Simulation summary

Calculations on C on O's site next to Zr on Si's site in alpha-quartz SiO2 [P3221] with HSE (remark: C_O–Zr_Si(+3) has rearranged away from the named sites; C_O–Zr_Si(+3) may not be converged; C_O–Zr_Si(+2) may not be converged) yield a (+3/+2) level relative to the valence band maximum of 1.10 eV and a (+3/+2) level's depth below the conduction band minimum of 6.68 eV.